Task: estimate the result of a mean-field microkinetic model on optB88-vdW//rev-vdW-DF2 (worse than guessing on published processes) for a three-step thermal ALD cycle Ru(chd)(CO)₃ → O₂ → H₂ depositing Ru on Ru(101̄5) (doses: 10 Pa for 2 s then 100 Pa for 10 s then 100 Pa for 10 s, with 5 s purges, chd: 1,3-cyclohexadiene) (remark: this model missed its lab check; every site acts as a step edge in the model; the precursor already loosens a ligand as it lands; the model has no sink for the precursor's carbon, so any that stays limits growth; saturation is unsure, as dense layers rebuild the surface; unlimited, CVD-like growth from an endless supply of gas, with solid C favoured).
Answer: net Ru GPC at 200 °C 190 atoms/nm², net Ru GPC at 300 °C 12000 atoms/nm² and net Ru GPC at 400 °C 15000 atoms/nm²

Q: What does rev-vdW-DF2//r2SCAN+rVV10 give for the ligand transfer F* + SiF2Cl2 → Cl* + SiF3Cl, which hands Cl to a top Si atom (originally bonded to 3 O and 1 F) on low-cristobalite SiO₂(101) with 4.9 F per nm² (1.63 nm^2 surface supercell) (remark: not checked against measurements)?
A: The binding energy of the reactant on the surface before reaction (negative if bound) is -0.28 eV, the net reaction energy including product desorption, relative to the separated reactants is -0.03 eV, the E(adsorbed products) − E(separated reactants) is -0.17 eV and the energy change on desorption of the gaseous product is 0.14 eV.

Task: estimate the HSE06 result for a F–Pt defect pair (Fᵢ–Pt_{Si}) in diamond cubic elemental silicon (N↑ − N↓ equivalent to 0 μB at q = +1 and 1 μB at q = 0, higher-lying local minimum at q = +1).
Answer: total mass-weighted distortion ΔQ (+1/0) 1.62 amu^½ Å and largest atom displacement on changing charge state, +1/0 0.10 angstrom

Task: estimate the LAK + Landauer transport result for W at the Σ3 (112)[1-10] symmetric tilt grain boundary in fcc Ir (substituting for Ir, 5.52 solute atoms per nm²) (remark: the same calculation in r2SCAN missed its lab check on pure metals' clean boundaries; the solute hardly binds there; the solute's site lies off the boundary plane; may not be converged).
Answer: ΔRA relative to the clean boundary 0.251 fΩ m², ASR (area-specific resistance) 0.854 fΩ m², mean electron reflection probability 62.7 % and ballistic Landauer conductance per unit area 0.7341 ×10¹⁵ S/m²

Task: estimate the HSE06 ΔSCF on r2SCAN+rVV10 geometries result for a surface Al atom (bonded to 3 N, and to C of the adsorbate; 0.2 Å above the adsorbate-free surface's top heavy atom) beside reacted SiMe3(NHSiMe3) (split into C5H16NSi2 (on Al and N) and CH3 (on Al)) on bare, unpassivated (101̄0) AlN (surface coverage 0.59 nm⁻²) (remark: its lab check passed, but had no case like this; its calibration, in a metal, may not carry over; other products may be lower).
Answer: Al 2p3/2 core-level binding energy (CLBE, from the surface's pre-adsorption vacuum level, aligned to one measured peak) 77.77 eV

Q: What does HSE06 on r2SCAN geometries give for interstitial Zn in amorphous Zr₂Al₂O₇ (defect charge +1, EF at mid-gap, mean over cells (lowest-energy site in each)) (remark: not checked against measurements; a learned potential made the glass; charge or spin leaves the guest in some cells)?
A: The solution energy (atomic Zn reference) is -0.05 eV.

Task: estimate the RPBE//rev-vdW-DF2 result for the reaction AlCl3* → AlCl2* + Cl* on Al/Cu-terminated θ-CuAl2(101).
Answer: barrier height from the adsorbed reactant to the transition state 0.05 eV and ETS relative to the gas-phase reactant -0.73 eV

Task: estimate the transition-state theory on RPBE//r2SCAN+rVV10 result for the etch step (*N)2SiF2 + CF4(g) → (*N)SiF3 + *N(CF3) (CF4 breaking the Si-N back bond; once the site has reacted with 1 HF; the site also has a dative bond to *NH2) on β-Si₃N₄(0001) surface with 6.0 F atoms and 6.0 NH groups per nm² (supercell cross-section 1.50 nm²) (remark: r2SCAN+rVV10 missed its lab check on barriers).
Answer: log10 of the reaction rate per free site in s⁻¹ from the gas phase at 1 Torr and 25 °C -63.7, log10 of the reaction rate per free site in s⁻¹ from the gas phase at 1 Torr and 250 °C -35.8 and log10 of the reaction rate per free site in s⁻¹ from the gas phase at 1 Torr and 600 °C -20.7

Task: estimate the HSE06 ΔSCF on r2SCAN+rVV10 geometries result for a Si atom (in I3Si; bonded to 3 I, and to O of the surface) of reacted SiI4 (split into I3Si (on O) and I (on Hf)) on amorphous HfO₂ with 6.7 OH groups/nm² (surface coverage 0.84 nm⁻²) (remark: its lab check passed, but had no case like this; one small patch, and a learned potential made the glass; other products may be lower).
Answer: Si 2p3/2 core-level binding energy (CLBE, from the surface's pre-adsorption vacuum level, aligned to one measured peak) 107.02 eV

Q: What does PBEsol give for the band of the Mo-Cl stretch of Cl bonded to Mo (mixed with the skeletal bend at Mo bonded to three Cl and two O; the higher in wavenumber of 2 such; 2 modes per cell) at the reacting site after the step O-MoCl4* + H2O → O-MoCl3(OH)* + HCl (earlier: MoCl5 binds at O-H and loses Cl as HCl) on surface-hydroxylated α-Al₂O₃(0001) with bridge-bonded OH at an areal density of 15.3 nm⁻² (supercell cross-section 1.4 nm²) (remark: the product may have lower forms)?
A: The average length of the stretching bonds is 2.308 angstrom.

Task: estimate the result of a mean-field microkinetic model on rev-vdW-DF2 (worse than guessing on published processes) for thermal ALD of TiN on N/Ti-terminated TiN(100) from TiF4, then H2, then NH3 (doses: 10 Pa for 2 s then 100 Pa for 10 s then 100 Pa for 10 s, with 5 s purges) (remark: this model missed its lab check; the model lacks some of a nitride's states, so a lack of growth may be false; no growth of TiN; that may be false, as this functional puts deposition too far uphill).
Answer: net N GPC at 100 °C 0.00 atoms/nm², net Ti GPC at 100 °C 0.00 atoms/nm², net N GPC at 200 °C 0.00 atoms/nm², net Ti GPC at 200 °C 0.00 atoms/nm², net N GPC at 300 °C 0.00 atoms/nm² and net Ti GPC at 300 °C 0.00 atoms/nm²

Task: estimate the HSE06 result for Ga on Zr's site next to a vacancy of O in monoclinic ZrO2 (P21/c) (in its lowest form at each charge) (remark: not checked against measurements).
Answer: formation enthalpy change ΔHf of the defect (q = +1, EF = E_VBM) at -1.5% hydrostatic volumetric strain -73 meV, formation enthalpy change ΔHf of the defect (q = +1, EF = E_VBM) at +1.5% hydrostatic volumetric strain 55 meV, formation energy at -2% (001) biaxial strain relative to the unstrained crystal, charge state +1, Fermi level at the valence band maximum -372 meV, formation energy at +2% (001) biaxial strain relative to the unstrained crystal, charge state +1, Fermi level at the valence band maximum 142 meV, change in defect formation energy at -1% strain under uniaxial stress along [100], charge state +1, Fermi level at the VBM -43 meV and change in defect formation energy at +1% strain under uniaxial stress along [100], charge state +1, Fermi level at the VBM 42 meV

Q: What does rev-vdW-DF2 give for the reaction Rh(EtCp)(chd)* → Rh(cyclo[C(CHCH3)CHCHCHCH])(chd)* + H* on Rh(211) precovered with 11.2 H per nm² (1.78 nm² cell, chd: 1,3-cyclohexadiene) (remark: this method missed its lab check on clean surfaces' barriers; it binds differently on the clean surface)?
A: The change in transition-state energy from the clean surface, with both energies relative to the gas is 0.57 eV.

Task: estimate the r2SCAN with semicore states result for a Ga atom (bonded to 4 O at 1.83 to 1.89 Å) in a-InGaO (In:Ga = 1:5) (sample 7, generated by quenching, no defect introduced) (remark: such values missed their lab check; a learned potential made the glass).
Answer: C_Q (e²qQ/h) of ⁷¹Ga -16.3 MHz

Task: estimate the PBEsol result for zinc monoxide (#186) (wurtzite phase, tensile loading along [21̄1̄0] at a fixed pressure of −2 GPa, remaining stresses relaxed, stress and strain measured from the hydrostatically loaded crystal) (remark: not checked against measurements).
Answer: ideal tensile strength (ITS, first local maximum in true stress) 17.6 GPa and engineering strain corresponding to the ideal tensile strength 20 %

Task: estimate the optB86b-vdW on r2SCAN geometries result for vacancy-assisted Pd migration in AlMo₃ (#223) (Mo-site substitutional–vacancy pair, vacancy also on the Mo site) (remark: the same calculation in r2SCAN missed its lab check; an upper bound).
Answer: activation energy of diffusion at a fixed vacancy concentration 2.31 eV

Q: What does HSE06 on r2SCAN geometries give for an O atom (bonded to 2 Ga and 1 Zn; 3.24 Å from the defect) at interstitial H (charge -1; as H on metal; nearest metals Ga at 1.5 Å, Ga at 2.5 Å, Ga at 2.8 Å, Ga at 2.9 Å and Ga at 2.9 Å) in a-GaZnO (Ga:Zn = 5:1) (remark: such values missed their lab check; a learned potential made the glass; usually not the lowest form at this charge; includes a lasting rearrangement of the glass)?
A: The ¹⁷O quadrupole coupling constant (C_Q) is 3.83 MHz.

Task: estimate the HSE06 on r2SCAN geometries result for an In atom (bonded to 6 O; 3.47 Å from the defect) at an O vacancy holding two H (charge +2; as one H on metal and a hydroxyl; the missing O was bonded to 1 In and 2 Ga; nearest metals Ga at 1.8 Å, Ga at 2.0 Å, In at 2.6 Å, In at 3.3 Å and In at 3.3 Å) in amorphous In-Ga oxide (In:Ga = 2:1) (remark: such values missed their lab check, which had only other elements; a learned potential made the glass; includes a lasting rearrangement of the glass).
Answer: quadrupole coupling constant C_Q of ¹¹⁵In 280 MHz

Task: estimate the harmonic transition-state theory on r2SCAN+rVV10//rev-vdW-DF2 result for SiIOH* → OH* + SiI* on Si-terminated tetragonal MoSi₂(112) (remark: the same calculation in rev-vdW-DF2 missed its lab check on barriers; the surface itself rearranges).
Answer: log10 of the reverse rate constant in s⁻¹ at 300 °C, per site at unit coverages 5.7

Task: estimate the DD-r2SCAN + one-dimensional multiphonon theory with HSE06 coupling result for Ir on the Ga site in β-gallium sesquioxide (#12) (Ga site, CN = 6 (O), d_avg = 2.00 Å, M = 2 μB (q = +2), 1 μB (q = +1)) (remark: the host also self-traps holes; other routes probably dominate; the repulsion is overstated; such values missed their lab check badly, and real capture can be far faster).
Answer: σp(T = 300 K) for direct multiphonon capture of a hole at a defect of charge +1 3.1e-24 cm²

Task: estimate the DD-PBE0 result for interstitial molecular O₂ in amorphous InGaZnO₄ quenched at 270 K/ps (averaged over void-adjacent sites) (remark: a learned potential made the glass; not checked against measurements; it may sooner change its charge at most sites; a lower hop is often missed; one hop doesn't show how mobile it is).
Answer: barrier height of the easiest single hop of O₂ to a new site, charge state 0 1.60 eV

Task: estimate the r2SCAN+rVV10 result for a shorted capacitor of wurtzite Al0.67Sc0.33N (0001) between Mo(110) electrodes (8 cation planes thick, ordered alloy with zigzag chains of the rarer cation, bcc Mo strained to fit the film, single domain, with 1/3 F added for each outermost cation at its top interface, polarized away from the top interface) (remark: not checked against measurements; an interface reacted).
Answer: zero-field Pz of the mid-film structure (layered hexagonal reference) 107.4 μC/cm², dielectric displacement at the film centre 108.2 μC/cm² and strain normal to the interface at the film's mid-thickness, taking bulk with the same in-plane lattice as zero 0.2 %

Q: What does DD-PBE0 on HSE06 geometries give for an O–Ga defect pair (Oᵢ–Ga_{In}) in c-diindium trioxide (charge +1, spin 1/2, on the In site with 6 O at a mean 2.19 Å, about C1 symmetry, nucleus: O with 3 In at 2.11 to 2.26 Å and 1 Ga at 2.21 Å, 2.61 Å from the atom with the most spin)?
A: The ¹⁷O hyperfine coupling (Axx + Ayy + Azz)/3 is -1.61 MHz, the electron–nuclear dipolar coupling constant T for ¹⁷O (A∥ = A_iso + 2T) is -4.30 MHz, the ¹⁷O quadrupolar coupling constant CQ is -1.97 MHz and the Voronoi spin population of the atom is 0.021 electrons.

Task: estimate the HSE06-D3(BJ)//r2SCAN+rVV10 result for the etch step (*Ge)3GeF + H2O(g) → (*Ge)3Ge(OH) + HF(g) (H2O replacing F) on Ge(111) with one F bonded to every outermost Ge atom (1.25 nm^2 surface supercell) (remark: r2SCAN+rVV10 missed its lab check on barriers).
Answer: intrinsic barrier from the adsorbed state 0.68 eV, ΔETS (relative to the separated reactants) 0.23 eV, reverse reaction barrier with the products still adsorbed 0.48 eV and effective activation energy Ea,eff (largest uphill climb from any state to a later one, desorption included) 0.68 eV